Calculated properties

formula & symmetry & system & method & E$_{vac}$ − E$_{F}$ [eV] \\
\hline
LiNi2Sn & Fm-3m & (110) surface, 10.6 Å film & DFT-LDA & 4.37 \\
IrNiGe$_{2}$ & P2$_{1}$/m & (010) slab, 5.4 Å thick film & r²SCAN & 4.80 \\
PdNiSi$_{2}$ & P2$_{1}$/m & (001) slab, 5.8 Å thick film & GGA-PBEsol & 4.62 \\
rock-salt scandium(III) nitride & - & (001) slab, 18.1 Å thick film & GGA-PBE & 3.58 \\